First-principles data

| Compound | Space group | Case | Method | Remark | Result |
|---|---|---|---|---|---|
| In1 N3 Sc1 Y1 | I4mm, tetragonal | (110) surface plane, 9.5 Å film | DFT (PBE) | - | mean nearest-neighbor separation 2.255 Å; film thickness t from the outermost nuclear positions 7.204 Å; min. internuclear distance 2.157 Å |
| Mn1 Si4 Ta1 | C2/m, monoclinic | (100) surface plane, 7.8 Å film | DFT (PBE) | - | mean nearest-neighbor separation 2.459 Å; film thickness t from the outermost nuclear positions 6.291 Å; min. internuclear distance 2.378 Å |
| Be1 Hg2 Zn1 | P2₁, monoclinic | (001) surface plane, 12.6 Å film | DFT (PBEsol) | - | mean nearest-neighbor separation 2.390 Å; film thickness t from the outermost nuclear positions 12.12 Å; min. internuclear distance 2.321 Å |
| ordered Sc₂Se₀.₅TeS₁.₅ | - | 2D slab | DFT (PBE) | - | mean nearest-neighbor separation 2.601 Å; height difference Δz between the highest and lowest atoms 6.888 Å; unit-cell edge length a 3.568 Å; unit-cell edge length b 14.52 Å; mean interatomic distance between tellurium and its 3 nearest neighbouring atoms 2.909 Å; mean interatomic distance between sulfur and its 3 nearest neighbouring atoms 2.562 Å |
| Co1 Ge2 Ni1 | Pmc2₁, orthorhombic | (010) surface plane, 5.9 Å film | r2SCAN meta-GGA | - | mean nearest-neighbor separation 2.281 Å; film thickness t from the outermost nuclear positions 4.482 Å; min. internuclear distance 2.263 Å |
| Fe2S3 | R-3c | (0001) surface, 9.3 Å film | DFT (PBE) | doubtful | mean nearest-neighbor separation 2.170 Å; film thickness t from the outermost nuclear positions 8.495 Å; min. internuclear distance 2.079 Å |
| perovskite BaZrS₃ | Pnma, orthorhombic | (100) surface plane, 10.6 Å film | r2SCAN meta-GGA | - | mean nearest-neighbor separation 2.605 Å; film thickness t from the outermost nuclear positions 9.798 Å; min. internuclear distance 2.344 Å |
| C1 Ge3 Si6 | Cm, monoclinic | (010) surface plane, 5.6 Å film | DFT (PBEsol) | - | mean nearest-neighbor separation 2.197 Å; film thickness t from the outermost nuclear positions 4.668 Å; min. internuclear distance 1.895 Å |
| ordered Cd₀.₅Hg₀.₅Te | P3m1, trigonal | (11-20) surface plane, 6.9 Å film | DFT (PBEsol) | - | mean nearest-neighbor separation 2.760 Å; film thickness t from the outermost nuclear positions 4.967 Å; min. internuclear distance 2.735 Å |
| As2 Ir2 La1 | P4/nmm, tetragonal | (110) surface plane, 4.3 Å film | DFT (PBE) | - | mean nearest-neighbor separation 2.497 Å; film thickness t from the outermost nuclear positions 2.555 Å; min. internuclear distance 2.424 Å |
| YP | Fm-3m | (001) surface, 11.2 Å film | DFT (PBEsol) | - | mean nearest-neighbor separation 2.763 Å; film thickness t from the outermost nuclear positions 8.499 Å; min. internuclear distance 2.725 Å |
| S1 Se1 Sn1 | P3m1, trigonal | 2D slab, 3 layers | PBE+D3(BJ) | - | mean nearest-neighbor separation 2.642 Å; height difference Δz between the highest and lowest atoms 14.94 Å; average interlayer spacing 5.929 Å |